Computed values

PET-OMAD-S (machine-learned potential) run on RhAsSe (P2₁3) finished: polycrystalline longitudinal sound velocity = 5.375 km s⁻¹, v_t (polycrystal) = 3.054 km s⁻¹, Debye temperature derived from elastic moduli = 390.8 K